amorphous In-Zn oxide (In:Zn = 1:1), O atom (bonded to 2 In and 2 Zn; 3.18 Å from the defect) at interstitial H (charge -1; as H on metal; nearest metals Zn at 1.6 Å, Zn at 1.7 Å, In at 3.3 Å, Zn at 3.5 Å and In at 3.6 Å) by r2SCAN (remark: not checked against measurements; a learned potential made the glass; usually not the lowest form at this charge; without the cell's charged background, about 0.2 eV higher per unit of positive charge; with the core hole its sign may differ) => O 1s binding energy shift in the initial-state approximation, relative to the O mean in the pristine film -0.11 eV, change in the atom's initial-state O 1s binding energy on introducing the defect -0.17 eV
an O vacancy with added F near the interface of amorphous Al2O3 on SnO(001), 1.1 Å into the amorphous Al2O3 from interface 1 by HISS (remark: one site in one model; one charge is only metastable; includes a wider rearrangement of the stack; the same calculation in HSE06 missed its lab check) => E_t − E_v (+1/0), SnO 2.01 eV, E_t − E_v (+1/-1), SnO 0.55 eV, E_t − E_v (0/-1), SnO -0.92 eV
gaseous MeSH, name: methanethiol by binary-encounter-Bethe (BEB) theory on G0W0 levels//ωB97X-D3(BJ) (remark: not checked against measurements) => electron-impact ionisation rate coefficient for Maxwellian electrons at kT = 2 eV 2.6e-16 m³/s, electron-impact ionisation rate coefficient for Maxwellian electrons at kT = 3 eV 1.9e-15 m³/s, electron-impact ionisation rate coefficient for Maxwellian electrons at kT = 5 eV 1.2e-14 m³/s, electron-impact ionisation rate coefficient for Maxwellian electrons at kT = 10 eV 5.7e-14 m³/s
Mo (Im-3m, #229), randomly distributed substitutional Br on Mo sites, 3.0 defects per 100 lattice sites, static lattice, directionally averaged by r2SCAN + Kubo-Greenwood on PBEsol geometries => residual electrical resistivity 29.5 uOhm cm, residual resistivity per unit defect concentration 9.8 μΩ cm per % of sites
non-crystalline Ga-Zn oxide of metal composition Ga:Zn = 1:2, O atom (neighbours Ga at 1.86 Å (which has 4 O), Zn at 1.88 Å (4 O), Zn at 2.00 Å (4 O)), defect-free quenched configuration #2, spectral broadening 1 eV, measured ZnO peak used as the energy calibration standard by r2SCAN with half a core hole (remark: such values missed their lab check; a learned potential made the glass) => photon energy at which the O K-edge absorption cross section first reaches 0.25 Mb 532.35 eV, O K-edge XAS intensity-weighted average energy (IWAE, 528–548 eV) 538.90 eV, O K-edge NEXAFS peak position (1st of 2) 536.5 eV, E_peak (O K-edge XAS, 2nd of 2 peaks) 543.0 eV
gaseous TiFI3 by ωB97X-D3(BJ) => molecular dipole moment 0.71 D
HfO2 (amorphous, 6.7 surface OH per nm²), surface Hf atom (bonded to 6 O, and to F of the adsorbate; 3.3 Å below the adsorbate-free surface's top heavy atom) beside intact adsorbed SF4, coverage 0.84 × 10¹⁴ cm⁻² by r2SCAN ΔSCF on r2SCAN+rVV10 geometries (remark: its lab check passed, but had no case like this; one small patch, and a learned potential made the glass; less sure for a transition metal in a compound) => Hf 4f7/2 binding energy shift relative to the substrate peak 0.35 eV, Hf 4f7/2 BE shift from the substrate line (initial-state part only) 0.23 eV, final-state component of the Hf 4f7/2 CLS (referenced to the substrate line) 0.12 eV
gaseous CoF(iPr-amd), name: (N,N'-diisopropylacetamidinato)fluorocobalt by binary-encounter-Bethe (BEB) theory on Hartree-Fock orbitals with an ωB97M-V threshold (remark: not checked against measurements; its ionization threshold is unsure) => electron-impact ionisation rate coefficient for Maxwellian electrons at kT = 2 eV 4.5e-16 m³/s, electron-impact ionisation rate coefficient for Maxwellian electrons at kT = 3 eV 3.7e-15 m³/s, electron-impact ionisation rate coefficient for Maxwellian electrons at kT = 5 eV 2.6e-14 m³/s, electron-impact ionisation rate coefficient for Maxwellian electrons at kT = 10 eV 1.5e-13 m³/s
NbAl3 (I4/mmm), Cl migration by the interstitial mechanism, in the fastest direction, within the (001) plane by RPBE + harmonic transition-state theory on rescaled r2SCAN geometries and vibrations (remark: not checked against measurements; most of the impurity would be trapped at vacancies, so a measured diffusivity would be lower) => log10 of the diffusion coefficient in m²/s at 100 °C -16.1, log10 of the diffusion coefficient in m²/s at 400 °C -12.0, log10 of the diffusion coefficient in m²/s at 800 °C -10.1, activation energy for diffusion from the Arrhenius slope at 400 °C 0.69 eV, base-10 logarithm of the Arrhenius prefactor for diffusion in m²/s at 400 °C -6.8
non-crystalline In-Zn oxide of metal composition In:Zn = 2:1, O atom (neighbours Zn at 1.90 Å (which has 4 O), In at 2.18 Å (5 O), In at 2.22 Å (6 O), In at 2.40 Å (6 O)), defect-free quenched configuration #7, spectral broadening 1 eV, measured ZnO peak used as the energy calibration standard by LAK with a full core hole on r2SCAN geometries (remark: such values missed their lab check; a learned potential made the glass) => photon energy at which the O K-edge absorption cross section first reaches 0.25 Mb 531.54 eV, O K-edge XAS intensity-weighted average energy (IWAE, 528–548 eV) 538.14 eV, O K-edge NEXAFS peak position (1st of 4) 533.2 eV, E_peak (O K-edge XAS, 2nd of 4 peaks) 535.5 eV, E_peak (O K-edge absorption, peak 3 of 4) 540.0 eV, O K-edge XANES peak energy (peak 4 of 4) 544.8 eV
α-cristobalite SiO2(101) surface with a coverage of 4.9 Cl/nm², etch step (*O)3SiCl + H2O(g) → (*O)2SiCl(OH) + *OH (H2O breaking the Si-O back bond), computational cell spanning 1.63 nm² in the surface plane by r2SCAN+rVV10 => ZPE correction to the activation energy from the adsorbed state -0.05 eV, zero-point correction to the barrier measured from the separated reactants 0.00 eV, zero-point energy term in the adsorption energy of the pre-reaction complex 0.05 eV, vibrational zero-point correction to the product energy with respect to the infinitely separated reactants 0.09 eV
hydroxylated tetragonal SrTiO3(001) (SrO termination, reconstructed) with Sr-Sr bridging OH and lattice OH, after replacing 5.0 OH per nm² with Br, reaction OH(surface) + 1/2 Br2(g) → Br(surface) + 1/2 O2(g) + 1/2 H2(g), simulation cell with a 1.21 nm² cross-section parallel to the surface by RPBE//r2SCAN+rVV10 (remark: not checked against measurements; a rebuilt layer, which a real surface needn't reach) => average reaction energy from zero to this coverage 1.04 eV
vacancy-compensated Sc-doped Pca2₁ HfO2, Sc on 6.25% of cation sites and vacancies on 1.56% of O sites, biaxially strained (+2%) (111) film, single Hf30Sc2O63 SQS, coherent polarization reversal through the tetragonal structure by r2SCAN+rVV10 (remark: not checked against measurements) => polarisation switching barrier 53.7 meV per formula unit, energy offset of the reversed-polarization state from the starting state, without dopant migration 8.1 meV per formula unit, half the switched polarization along c 45.2 μC cm⁻², P_s along the film normal 25.6 μC cm⁻²
reaction Ir(C2H4)2(Cp)* → Ir(C2H4)(Cp)* + C2H4* on Ir(211) precovered with 4.4 CO per nm², 1.82 nm² of surface per periodic cell by rev-vdW-DF2 (remark: this method missed its lab check on clean surfaces' barriers; the barrier may be far too high, as the path may not begin at the reactant's lowest pose; the clean surface was searched harder than the layer; the clean surface's cell may differ in width; the clean surface's value is doubtful) => E_TS(covered) − E_TS(clean), both relative to the gas phase 1.90 eV
gaseous RuI, name: ruthenium monoiodide by binary-encounter-Bethe (BEB) theory on Hartree-Fock orbitals with an ωB97M-V threshold (remark: not checked against measurements; Hartree-Fock's electronic state differs from DFT's, so it's rougher) => total electron-impact ionization cross section Q_ion(8 eV) 0.000395 Å², total electron-impact ionization cross section Q_ion(10 eV) 1.00 Å²
wurtzite AlN (P63mc), S on N's site next to Zn on Al's site, charge +1, spin 1/2, about Cs symmetry, nucleus: N with 3 Al at 1.85 to 1.89 Å and 1 Zn at 1.91 Å, 3.36 Å from the atom with the most spin, mean of 2 alike by r2SCAN on HSE06 geometries (remark: in a test radical the isotropic part was over 25% off the all-electron value) => ¹⁴N isotropic hyperfine coupling constant 2.89 MHz, axial part b of the ¹⁴N hyperfine interaction (A∥ = a_iso + 2b) 3.41 MHz
zinc blende GaN with Li on 8.33% of the cation sites and Si on 16.7% of the cation sites, stress-free, one quasi-random Ga36Si8Li4N48 cell by r2SCAN (remark: not checked against measurements) => total energy difference with respect to the wurtzite phase 53.9 meV per formula unit
ZnInGaO4 (R3m), B on Ga's site, ordered model, neutral by PBEsol (partly with r2SCAN force constants) + T-matrix (remark: not checked against measurements; the real, disordered material conducts heat much less well) => first (lowest) phonon-scattering resonance frequency, from phase shifts, whether sharp or broad 2.9 THz
non-crystalline In-Zn oxide of metal composition In:Zn = 1:2, O atom (neighbours Zn at 1.91 Å (which has 4 O), Zn at 1.93 Å (4 O), In at 2.15 Å (5 O); 3.14 Å from the defect) at an O vacancy (charge +2; the missing O was bonded to 1 In and 3 Zn; nearest metals Zn at 2.5 Å, In at 2.8 Å, Zn at 2.9 Å, Zn at 3.0 Å and Zn at 3.1 Å) by HSE06 on r2SCAN geometries (remark: such values missed their lab check; a learned potential made the glass) => nuclear quadrupole coupling constant C_Q of ¹⁷O 5.50 MHz, EFG asymmetry parameter η 0.51
W vacancy near the interface of amorphous HfO2 on monolayer WS2, in monolayer WS2, 3.1 Å from interface 2, coordinated by 6 S by TASK (remark: one site in one model; a metastable level in HSE06; the carrier is trapped on other atoms nearby; not converged with the cell's size; the same calculation in HSE06 missed its lab check) => CTL (+1/0) referenced to the VBM of single-layer WS2 0.16 eV
amorphous oxide with a metal composition of In:Ga:Zn = 2:1:3, Zn atom (bonded to 4 O; to 5 O without the defect; 3.57 Å from the defect) at an O vacancy (charge 0; the missing O was bonded to 3 In and 1 Zn; nearest metals Zn at 1.9 Å, In at 1.9 Å, In at 2.1 Å, In at 2.3 Å and Ga at 3.3 Å) by LAK on r2SCAN geometries (remark: such values missed their lab check; a learned potential made the glass) => ⁶⁷Zn quadrupole coupling C_Q (eQV_zz/h) 12.6 MHz
amorphous oxide with a metal composition of In:Ga:Zn = 1:4:1, Ga atom (bonded to 5 O; 3.39 Å from the defect) at an O vacancy holding one H (charge +1; as H on metal; the missing O was bonded to 1 In and 2 Ga; nearest metals Ga at 2.1 Å, In at 2.5 Å, Ga at 2.6 Å, Ga at 3.2 Å and Ga at 3.4 Å) by r2SCAN (remark: not checked against measurements; a learned potential made the glass; without the cell's charged background, about 0.2 eV higher per unit of positive charge; with the core hole its sign may differ) => Ga 1s binding energy shift in the initial-state approximation, relative to the Ga mean in the pristine film -0.45 eV, change in the atom's initial-state Ga 1s binding energy on introducing the defect 0.03 eV
NbB2 (P6/mmm, #191), migration of the Os interstitial by r2SCAN (remark: not checked against measurements; the ideal crystal is unstable in this method) => migration energy in the (001) plane 3.91 eV, E_m (3D), upper bound 4.30 eV, formation energy of the highest transition state for Os migration, referenced to bulk Os 11.28 eV, energy cost of the true interstitial over the most stable form, where it replaces a host atom on its site 3.28 eV, direct interstitial hopping barrier (no intermediate substitutional configuration) 0.63 eV
ferroelectric Pca2_1 ZrO2(001) film sandwiched between W(110) electrodes under short-circuit conditions, 10 cation layers thick, bcc W electrodes strained to the film, abrupt single-domain model, P relative to cubic fluorite, layers numbered from the interface P points away from by r2SCAN+rVV10 (remark: not checked against measurements) => out-of-plane polar cation–anion displacement in cation layer 2 0.28 angstrom, out-of-plane polar cation–anion displacement in cation layer 3 0.30 angstrom, out-of-plane polar cation–anion displacement in cation layer 4 0.30 angstrom, out-of-plane polar cation–anion displacement in cation layer 5 0.30 angstrom, out-of-plane polar cation–anion displacement in cation layer 6 0.30 angstrom, out-of-plane polar cation–anion displacement in cation layer 7 0.31 angstrom
nitrogen interstitial in the subsurface region of Al3Ti(110) (Al-terminated), 4 N adatoms per cell (5.7 nm⁻²), the most weakly bound one moved to its preferred subsurface site no deeper than 2.15 Å while the rest remain adsorbed by RPBE on rescaled rev-vdW-DF2 geometries (remark: the same calculation in rev-vdW-DF2 missed its lab check on pure metals) => energy relative to the adsorbed state N* 0.15 eV
non-crystalline In-Ga oxide of metal composition In:Ga = 1:5, O atom (bonded to 1 In and 2 Ga; 2.78 Å from the defect) at an O vacancy holding one H (charge +1; as H on metal; the missing O was bonded to 1 In and 2 Ga; nearest metals Ga at 1.8 Å, In at 2.3 Å, Ga at 3.0 Å, Ga at 3.6 Å and Ga at 3.7 Å) by r2SCAN (remark: not checked against measurements; a learned potential made the glass; includes a lasting rearrangement of the glass; without the cell's charged background, about 0.2 eV higher per unit of positive charge; with the core hole its sign may differ) => O 1s binding energy shift in the initial-state approximation, relative to the O mean in the pristine film 0.10 eV, change in the atom's initial-state O 1s binding energy on introducing the defect -0.13 eV
an extra Hf atom in amorphous Ti42Si8N50, relaxed from the largest voids, mean over sites by PBEsol on r2SCAN geometries (remark: not checked against measurements; a learned potential made the glass; the glass settled further at some sites) => formation energy in the Hf-rich limit (bulk Hf reference) -1.91 eV
NbBr5 on Si-terminated NbSi2(10-12) with 6.5 Br atoms per nm² preadsorbed, 1.53 nm² of surface per periodic cell by RPBE//rev-vdW-DF2 (remark: the same calculation in rev-vdW-DF2 missed its lab check on clean surfaces; the surface itself rearranges; an adsorbed state may be short-lived; it may split as it lands; it binds differently on the clean surface) => ΔE_ads relative to the clean surface (positive = weaker adsorption) 1.50 eV
H interstitial near the Si3N4–Si(111) interface, within amorphous Si3N4, 0.6 Å off interface 1, attached to 1 N in charge state q = +1, to 1 Si in charge state q = -1 by HSE06 (remark: one site in one model) => net spin moment, q = -1 0.00 μ_B, d_min of the H atom (bond to Si, q = -1) 1.502 angstrom, IAO charge on the hydrogen atom (q = -1) -0.22 e
Nb4N3 (I4/mmm, #139), point defect Fe_i by r2SCAN (remark: not checked against measurements) => Fe defect formation energy (reference: elemental bulk Fe) 3.63 eV
anatase TiO2, point defect Fe_Ti, overall spin moment 4 μB when the defect charge is +2, 3 μB when it is +1 by DD-r2SCAN (remark: the same atoms are lower as another defect; the spin is unsure; such values missed their lab check) => photoluminescence linewidth at 0 K for recombination of a conduction-band electron with the defect in charge state +2 0.59 eV
the gas-phase dissociation Ge(allyl)Cl3 → GeCl3 + allyl by CCSD(T)//ωB97X-D3(BJ) (remark: not checked against measurements) => 0 K bond dissociation energy 2.81 eV